DFT results

Mn2Ti3Sb(PO4)6 (R3, no. 146) by r2SCAN+U shifted to the HSE06 gap => refractive index at long wavelengths 1.85, electronic permittivity 3.44, refractive index at 589 nm 1.88, birefringence at long wavelengths 0.042, birefringence at 589 nm 0.154, onset of direct absorption at 1 per μm 1.99 eV
rooseveltite (bismuth(III) arsenate) by GW (G₀W₀@r2SCAN) => calculated band gap 5.4 eV
Ag2Au6Zn3 (C2/m, no. 12) by r2SCAN => interband ε2 (0.5 eV) 69, interband ε2 (0.75 eV) 49, interband ε2 (1 eV) 39, interband ε2 (1.25 eV) 24, interband ε2 (1.5 eV) 13, interband ε2 (2 eV) 5.4
Pt2SnSb3 (Pm, no. 6) by r2SCAN => field gradient Vzz (Sn) -11.5 ×10²¹ V/m², field gradient's asymmetry (Sn) 0.19
Hg2PBrCl (C2/m, no. 12) by HSE06 => calculated least direct gap 2.90 eV, calculated band gap with spin-orbit coupling 2.09 eV, calculated least direct gap with spin-orbit coupling 2.82 eV
Hf4Ru3Ir (I4/mmm, no. 139) by r2SCAN => site moments (Ir) 0.15 μB
K2CdPH (P2_1/m, no. 11) by r2SCAN => electron mass (along b) 0.17 m_e, electron mass (at 17° from [101]) 0.52 m_e, electron mass (at 11° from [10−1]) 2.1 m_e
Ba4Pd3In (Pmm2, no. 25) by r2SCAN => plasma frequency 2.40 eV, rms Fermi velocity 3.65 ×10⁵ m/s, resistivity times mean free path 34.8 ×10⁻¹⁶ Ω m², lowest plasma frequency 1.42 eV, highest plasma frequency 2.95 eV, resistivity times mean free path along best axis 26.5 ×10⁻¹⁶ Ω m²
Np3Si2 (P4/mbm, no. 127) by r2SCAN => states at the Fermi level 0.80 per eV per atom
PrMgRh (Pnma, no. 62) by r2SCAN => mean interband ε2 from 800 to 2500 nm 37
Zr2PtSi2 (C2/m, no. 12) by r2SCAN => calculated band gap with spin-orbit coupling 0.00 eV
Mg2Mo3O8 (P6_3mc, no. 186) by r2SCAN+U => mean Bader basin volume (Mg) 4.9 Å³, mean Bader basin volume (Mo) 9.9 Å³, mean Bader basin volume (O) 12.9 Å³
RaVN2 (Cmce) by r2SCAN shifted to the HSE06 gap => refractive index at long wavelengths 3.11, electronic permittivity 9.65, refractive index at 589 nm 3.62, birefringence at long wavelengths 0.693, birefringence at 589 nm 2.212, onset of direct absorption at 1 per μm 1.35 eV
La2Ag3GaAl4 (P-4m2) by r2SCAN => unscreened plasma energy of free electrons 4.64 eV, least unscreened plasma energy over polarisations 3.65 eV, lowest plasmon 12.49 eV, plasmonic quality −ε1/ε2 at 633 nm 0.09, sunlight absorbed by an opaque piece 41 %, daylight through a 10 nm film 25 %
C7H14Br2O3 (Pmn21) by r2SCAN+rVV10 => electrons per atom (filled shells, Br 4p) 5.1, band centre from the valence band top (filled shells, Br 4p) -1.76 eV
Y3Ga2Ge3 (I4cm) by r2SCAN => interband ε2 (3 eV) 18, interband ε2 (5 eV) 8.9
Cu6Hg3As4S12 (R3, no. 146) by r2SCAN => mean Bader charge (Cu) 0.55 e, mean Bader charge (Hg) 0.56 e, mean Bader charge (As) 0.76 e, mean Bader charge (S) -0.67 e
WTe2 (P-6m2) by r2SCAN+rVV10 => electron density of states mass 2.5 m_e, effective density of conduction states at 300 K 9.7e+19 per cm³, distance to the next conduction band 0.73 eV, hole mass 0.65 m_e, hole density of states mass 1.3 m_e, effective density of valence states at 300 K 3.7e+19 per cm³
Pr2MoTe4O14 (P-1, no. 2) by HSE06 (remark: 4f levels left out) => calculated least direct gap 4.70 eV, calculated band gap with spin-orbit coupling 4.41 eV, calculated least direct gap with spin-orbit coupling 4.67 eV
Ti4MoRh3 (I4/mmm, no. 139) by r2SCAN => unscreened plasma energy of free electrons 3.86 eV, least unscreened plasma energy over polarisations 3.24 eV, lowest plasmon 10.71 eV, sunlight absorbed by an opaque piece 40 %, daylight through a 10 nm film 12 %, width of hyperbolic range 0.00 eV
SrZn2P2 (P-3m1, no. 164) by r2SCAN => distance to the next valence band 0.00 eV
Er3CuSnS7 (P6_3, no. 173) by r2SCAN => bulk modulus 67 GPa
Ba2CuAl7 (P-4m2, no. 115) by r2SCAN => interband ε2 (0.5 eV) 53, interband ε2 (0.75 eV) 36, interband ε2 (1 eV) 26, interband ε2 (1.25 eV) 22, interband ε2 (1.5 eV) 19, interband ε2 (2 eV) 28
C4H10Cu2I2N2 (C2/c, no. 15) by HSE06 => calculated least direct gap 3.83 eV, calculated band gap with spin-orbit coupling 3.73 eV, calculated least direct gap with spin-orbit coupling 3.80 eV
Ba8Al10O5(BO3)12 (P-1, no. 2) by r2SCAN => electron mass (at 15° from [11−1]) 0.53 m_e, electron mass (at 12° from [1−10]) 0.56 m_e, electron mass (at 8° from [111]) 0.60 m_e
Zn2Ga7Al2 (C2/m) by r2SCAN => resistivity times mean free path along worst axis 13.3 ×10⁻¹⁶ Ω m²
Mn3NiAl4 (P4/mmm, no. 123) by r2SCAN => plasma frequency 4.04 eV, rms Fermi velocity 4.59 ×10⁵ m/s, resistivity times mean free path 15.2 ×10⁻¹⁶ Ω m², lowest plasma frequency 3.60 eV, highest plasma frequency 4.80 eV, resistivity times mean free path along best axis 12.9 ×10⁻¹⁶ Ω m²
RbEuSb (P4/nmm) by r2SCAN+rVV10 => calculated band gap 0.3 eV
Tl2CdFeF6 (Immm, no. 71) by r2SCAN+U => energy above hull 0.0 meV/atom, density 7.26 g/cm³, formation energy with spin-orbit coupling -2.254 eV/atom
Ti3NbMn (C2/m, no. 12) by r2SCAN => electrons per atom (filled shells, Ti 3d) 2.9, band centre from the Fermi level (filled shells, Ti 3d) -1.59 eV, electrons per atom (filled shells, Nb 4d) 4.5, band centre from the Fermi level (filled shells, Nb 4d) -1.72 eV, electrons per atom (filled shells, Mn 3d) 6.0, band centre from the Fermi level (filled shells, Mn 3d) -1.52 eV
La3Pt3Al8 (C2/m, no. 12) by r2SCAN => absorption of a small sphere in water (400 to 700 nm) 15 μm²/μm³, absorption of a small sphere in water (700 to 1350 nm) 4.4 μm²/μm³
SrLa5Zn4 (P4/mmm, no. 123) by r2SCAN (remark: metallic, and in good metals electrons carry most of the heat) => bulk over shear modulus 1.75, longitudinal sound speed 3.24 km/s, transverse sound speed 1.85 km/s, mean sound speed 2.05 km/s, Debye temperature 196 K, minimum lattice thermal conductivity 0.40 W/(m K)